Crystal; Case; Method; Remark; Thermochemical threshold energy at 0 K [eV]
gas-phase dissociative ionization e⁻ + InMe(SMe) → InMe + SMe⁺ (rearranged) + 2 e⁻; -; ωB97M-V//ωB97X-D3(BJ); not checked against measurements; 9.40
gas-phase dissociative electron attachment e⁻ + SbH2(OtBu) → SbH2 + OtBu⁻; -; r2SCAN-D4//ωB97X-D3(BJ); not checked against measurements; 0.81
the gas-phase dissociative electron attachment e⁻ + TiCl3(dmp) → TiCl2(dmp) + Cl⁻; dmp: 3-dimethylaminopropyl; B2GP-PLYP-D3(BJ)//ωB97X-D3(BJ); not checked against measurements; 0.26
gas-phase dissociative ionization e⁻ + Se(OH)(OtBu) → Se(OH)⁺ + OtBu + 2 e⁻; -; CCSD(T)//ωB97X-D3(BJ); not checked against measurements; 11.75
the gas-phase dissociative ionization e⁻ + MnCp(CO)(CNMe) → MnCp(CNMe) + CO⁺ + 2 e⁻; CNMe: methyl isocyanide; B2GP-PLYP-D3(BJ)//ωB97X-D3(BJ); "not checked against measurements; a ground state's spin is unsure; spin-contaminated"; 14.92
gas-phase dissociative electron attachment e⁻ + Sc(NH2)(NEtMe)2 → Sc(NH2)(NEtMe) + NEtMe⁻; -; ωB97M-V//ωB97X-D3(BJ); not checked against measurements; 3.16
gas-phase dissociative ionization e⁻ + Si(OMe)2(OEt) → Si(OMe)(OEt)⁺ + OCH3 + 2 e⁻; -; CCSD(T)//ωB97X-D3(BJ); not checked against measurements; 11.33
ionizing electron–NbCl5(C2H4) collision producing NbCl5 + C2H4⁺ + 2e in the gas phase; -; PBE0-D3(BJ)//ωB97X-D3(BJ); not checked against measurements; 10.47
the gas-phase dissociative ionization e⁻ + Pt(MeCp)Me2(NH2) → Pt(MeCp)Me(NH2)⁺ + CH3 + 2 e⁻; -; ωB97M-V//ωB97X-D3(BJ); not checked against measurements; 8.18
gas-phase dissociative electron attachment e⁻ + MoCpCl(CO) → MoCp(CO) + Cl⁻; -; CCSD(T)//ωB97X-D3(BJ); "not checked against measurements; some of this molecule's thresholds have a large triples correction; a ground state's spin is unsure"; 0.94
the gas-phase dissociative electron attachment e⁻ + Ti(NH2)3(NMe2) → Ti(NH2)3 + NMe2⁻; -; CCSD(T)//ωB97X-D3(BJ); not checked against measurements; 2.96
gas-phase ion-pair formation e⁻ + P(NHMe)3 → P(NHMe)2⁺ + NHMe⁻ + e⁻; -; r2SCAN-D4//ωB97X-D3(BJ); not checked against measurements; 8.32
the gas-phase ion-pair formation e⁻ + Al(EtCp)Me → AlMe⁺ + EtCp⁻ + e⁻; -; CCSD(T)//ωB97X-D3(BJ); not checked against measurements; 8.05
gas-phase EI fragmentation pathway Fe(CO)3(PH3) + e⁻ → [Fe(CO)3]⁺ + PH3 + 2e⁻; -; CCSD(T)//ωB97X-D3(BJ); "not checked against measurements; a large triples correction; a ground state's spin is unsure; spin-contaminated"; 8.54
gas-phase ion-pair formation e⁻ + Hf(OMe)4(PMe3) → Hf(OMe)4⁻ + PMe3⁺ + e⁻; -; ωB97M-V//ωB97X-D3(BJ); not checked against measurements; 9.05
gas-phase ion-pair formation e⁻ + SbCl2(OtBu) → SbCl(OtBu)⁺ + Cl⁻ + e⁻; -; ωB97M-V//ωB97X-D3(BJ); not checked against measurements; 7.30
gas-phase dissociative ionization e⁻ + Cr(CO)5(SMe2) → Cr(CO)4(SMe2) + CO⁺ + 2 e⁻; -; B2GP-PLYP-D3(BJ)//ωB97X-D3(BJ); not checked against measurements; 15.79
gas-phase dissociative electron attachment e⁻ + MnCp(CO)(PF3) → MnCp(CO) + PF3⁻; -; B2GP-PLYP-D3(BJ)//ωB97X-D3(BJ); "not checked against measurements; a ground state's spin is unsure; spin-contaminated"; 1.92
gas-phase ion-pair formation e⁻ + Zr(SiH3)(NMe2)3 → Zr(NMe2)3⁺ + SiH3⁻ + e⁻; -; r2SCAN-D4//ωB97X-D3(BJ); not checked against measurements; 6.57
the gas-phase dissociative electron attachment e⁻ + CuF(hfac) → Cu(hfac)⁻ + F; hfac: hexafluoroacetylacetonato; B2GP-PLYP-D3(BJ)//ωB97X-D3(BJ); not checked against measurements; 1.63
gas-phase dissociative electron attachment e⁻ + Si(OMe)3(Me-amd) → Si(OMe)3⁻ + Me-amd; Me-amd: N,N'-dimethylacetamidinato; ωB97M-V//ωB97X-D3(BJ); not checked against measurements; 2.98
gas-phase dissociative electron attachment e⁻ + LaCl3(OMe2) → LaCl2(OMe2) + Cl⁻; -; CCSD(T)//ωB97X-D3(BJ); not checked against measurements; 2.00
production of CF3⁻ plus NbCl4 by dissociative attachment of a free electron to vapor-phase Nb(CF3)Cl4; -; r2SCAN-D4//ωB97X-D3(BJ); not checked against measurements; 0.02
gas-phase dissociative electron attachment e⁻ + La(NHMe)3 → La(NHMe)2⁻ + NHMe; -; B2GP-PLYP-D3(BJ)//ωB97X-D3(BJ); not checked against measurements; 3.05
gas-phase ion-pair formation e⁻ + ZrCl(NMe2) → ZrCl⁻ + NMe2⁺ (rearranged) + e⁻; -; CCSD(T)//ωB97X-D3(BJ); "not checked against measurements; a ground state's spin is unsure"; 8.66
gas-phase dissociative electron attachment e⁻ + Ta(NEt)Cl3 → Ta(NEt)Cl2⁻ + Cl; -; CCSD(T)//ωB97X-D3(BJ); not checked against measurements; 3.32
gas-phase dissociative ionization e⁻ + NbCl4(OSiMe3) → NbCl3(OSiMe3) + Cl⁺ + 2 e⁻; -; PBE0-D3(BJ)//ωB97X-D3(BJ); not checked against measurements; 16.18
gas-phase dissociative electron attachment e⁻ + TeCl(NEt2) → Te(NEt2) + Cl⁻; -; B2GP-PLYP-D3(BJ)//ωB97X-D3(BJ); not checked against measurements; -0.85
gas-phase dissociative ionization e⁻ + CoH(cod) → CoH⁺ + cod + 2 e⁻; cod: 1,5-cyclooctadiene; B2GP-PLYP-D3(BJ)//ωB97X-D3(BJ); "not checked against measurements; a ground state's spin is unsure; spin-contaminated; an electronic state is unsure"; 9.18
gas-phase dissociative ionization e⁻ + Zr(OMe)4(SMe2) → Zr(OMe)4 + Me2S⁺ + 2 e⁻; -; B2GP-PLYP-D3(BJ)//ωB97X-D3(BJ); not checked against measurements; 8.97
gas-phase dissociative electron attachment e⁻ + MgCp(NHtBu) → Mg(NHtBu)⁻ + Cp; -; r2SCAN-D4//ωB97X-D3(BJ); not checked against measurements; 2.46
the gas-phase dissociative electron attachment e⁻ + MoO2Cl2(AsH3) → MoO2Cl(AsH3)⁻ + Cl; -; CCSD(T)//ωB97X-D3(BJ); "not checked against measurements; some of this molecule's thresholds have a large triples correction; a ground state's spin is unsure"; 1.60